Simulation summary

With MVS, we obtain for InAl2P3 (space group P3m1, No. 156) (under biaxial strain of +0.5% in the (0001) plane) a calculated smallest direct gap of 2.964 eV.
With BEEF-vdW, we obtain for Sr5SeS3Te (space group Cm) an energy of formation of -2.12 eV per atom.
Calculations on TaMo2Pt (space group P4_2/mmc, No. 131) with DFT-PBEsol yield a bulk modulus of 272 GPa.
With SCAN, we obtain for Ag2B (space group P6_3/mmc, No. 194) an energy of formation of 0.76 eV per atom.